DFT results

[r²SCAN+rVV10] cubic MnSe (100)/tetragonal ZnSnP₂ (110): work of separation (WoS) = 0.82 J m-2, shortest interatomic distance across the interface = 2.51 Å, potential step due to the interface dipole = -0.66 eV
[r²SCAN+rVV10] orthorhombic Zr₂Se (110)/marcasite-type CuSe₂ (010): work of separation (WoS) = 4.22 J m-2, shortest interatomic distance across the interface = 2.55 Å, contact potential difference Φ(Zr₂Se) − Φ(CuSe₂) = -1.76 eV